{"formula": "tetragonal (P42/nmc) ZrO2 with V on 12.5% of the cation sites and N on 6.25% of the anion sites", "case": "stress-free, one quasi-random Zr28V4O60N4 cell", "xc": "r2SCAN+rVV10", "remark": "the tetragonal cell is distorted, and is tetragonal only on average", "mean Born effective charge of V [e]": 5.01, "mean Born effective charge of Zr [e]": 5.52, "mean Born effective charge of O [e]": -2.74, "mean Born effective charge of N [e]": -2.62}
{"formula": "tetragonal (P42/nmc) ZrO2 with V on 12.5% of the cation sites and compensating vacancies on 3.12% of the cation sites", "case": "stress-free, one quasi-random Zr27V4O64 cell", "xc": "r2SCAN+rVV10", "remark": "the tetragonal cell is distorted, and is tetragonal only on average", "mean Born effective charge of V [e]": 5.02, "mean Born effective charge of Zr [e]": 5.49, "mean Born effective charge of O [e]": -2.63}